DFT results

* non-crystalline Si₃N₄ with 4.3 surface NH₂ and 4.3 surface NH per square nanometer, bis(cyclopentadienyl)dimethylhafnium adsorbed on a full inhibitor layer of acetylacetone (enol) (bound by Hacac + NH2* → C5H7O2* + NH3; 3.4 per nm²), A = 1.16 nm² per cell: HSE06-D3(BJ)//r2SCAN+rVV10 (remark: not checked against measurements; one patch of a glass that a learned potential made; the slab has a lower form) molecular adsorption energy (negative if bound) -0.76 eV
* α-quartz SiO₂ (space group P3₂21), point defect Oᵢ, total magnetic moment 0 μB for q = 0 and 1 μB for q = -1: DD-r2SCAN (remark: a lower electronic state was found; one vibration describes it poorly; such barriers missed their lab check, and real ones can be far lower) Eb,n (classical, CC diagram, q = 0 before capture) 0.13 eV, classical hole capture barrier at charge -1 from the configuration coordinate diagram 0.50 eV